Within PBEsol on HSE06 geometries, a pair made of an interstitial fluorine atom and hafnium replacing indium (F_i–Hf_In) in bixbyite In2O3 (charge +1, spin 1/2, on the In site with 6 O at a mean 2.19 Å, about C1 symmetry, nucleus: In with 6 O at 2.11 to 2.34 Å, 2.34 Å from the atom with the most spin) (remark: a lower, rearranged state exists; the sign means little, as η is near 1) is found to have a CQ(¹¹⁵In) of 139 MHz.